Computed values

crystal & system & theory & remark & log10 of the uptake rate ratio of W(110) to SiO2 at 250 °C \\
\hline
clean tungsten (110) versus OH-terminated amorphous SiO2 (4.1 OH/nm²) & initial uptake of MoOCl4 after the inhibitor bis(dimethylamino)dimethylsilane (100 Pa; a layer with a one-molecule gap in each cell wherever it stays), 10 Pa precursor partial pressure & transition-state theory on optB88-vdW//r²SCAN+rVV10 (no better than guessing on published processes) & r2SCAN+rVV10 missed its lab check on sticking probabilities; first steps on ideal surfaces, not a film's selectivity; one patch of a glass that a learned potential made; the slab has a lower form; this approach missed its lab check on selectivity; uptake on W(110) may be too high & 4.8 \\